Simulation summary

Task: estimate the PBE+U result for CuF6Mn [P4_2nm].
Answer: E_f -2.23 eV per atom

Task: estimate the DFT (PBEsol) result for Zn3Pb5O8 [Imm2].
Answer: E_f -1.12 eV per atom

Task: estimate the optB88-vdW result for TiTaGe2Si2 [C2] (remark: doubtful: the cell isn't fully relaxed).
Answer: E_f -0.23 eV per atom

Task: estimate the DFT (PBE) result for ordered Ba0.5Sr0.5Zr0.5Hf0.5O3 [Pmmm] (remark: doubtful: it includes the strain energy of another functional's geometry).
Answer: E_f -3.34 eV per atom

Task: estimate the rSCAN result for Li3Pt [Fm-3m] (remark: doubtful: it includes the strain energy of another functional's geometry).
Answer: E_f -0.40 eV per atom

Task: estimate the PET-MAD-S 1.6 (machine-learned potential) result for Hg2TeS [R-3m].
Answer: E_f -0.04 eV per atom

Q: What does DFT (PBEsol) give for CoNi2Cu [C2/m]?
A: The E_f is 0.05 eV per atom.

Q: What does DFT-LDA give for Heusler TiCo2Mn [Fm-3m]?
A: The E_f is -0.22 eV per atom.

Q: What does r2SCAN+rVV10 give for CSiSn2 [Cm] (remark: doubtful: it includes the strain energy of another functional's geometry)?
A: The E_f is 0.57 eV per atom.

Task: estimate the PBE+D3 result for HI2Rb3 [P4/mmm].
Answer: E_f -1.15 eV per atom

Q: What does DFT-LDA give for AlLuO3 [R32] (remark: doubtful: it includes the strain energy of another functional's geometry)?
A: The E_f is -3.47 eV per atom.

Task: estimate the DFT (PBE) result for Ge2S5SiSn [Cm].
Answer: E_f -0.25 eV per atom